compound	symmetry	functional	remark	me* [m_e]
YGaSe₂	R-3m, #166	WC	-	0.55
BaAs₂O₄	R-3m, #166	rVV10	doubtful: two programs disagree under rVV10	1.90